First-principles data

DFT (r2SCAN) predicts that Ca16CuSi7O32 [P1, triclinic] has a density of 3.39 g/cm³, an energy above competing phases of 44 meV/atom and a cohesive energy of 6.01 eV/atom.
DFT (r2SCAN) predicts that a (131)-oriented surface of TaMnB3 [Cmcm, orthorhombic] (no spin) has a surface energy of 2.5 J/m².
r2SCAN+U predicts that Na12Co4NbO4(CO3)4(PO4)3 [P1, triclinic] has a shear modulus of 23 GPa and a Young's modulus of 62 GPa.
hybrid DFT (HSE06) gives K2TcBr4Cl2 [I4/mmm] a calculated least direct gap of 2.68 eV and a calculated band gap with spin-orbit coupling of 2.64 eV.
Measurements on ZnAl2Te4 (I-4) find a density of 4.965 g/cm³ (chalcopyrite type, calculated from X-ray cell). HSE06+D3 gives defect chalcopyrite zinc aluminum telluride a calculated least direct gap of 2.56 eV, a calculated band gap with spin-orbit coupling of 1.99 eV, a density of 5.15 g/cm³ and an energy above competing phases of -31 meV/atom.
hybrid DFT (HSE06) predicts that Hg2MnBr6 [P-31m, trigonal] has a calculated least direct gap of 2.71 eV.
hybrid DFT (HSE06) gives NaAgGa2O4 [I-4, tetragonal] a calculated least direct gap of 2.87 eV.
DFT (r2SCAN) predicts that ScGaO3 [Pm-3m] has an energy of formation of -2.3 eV per atom.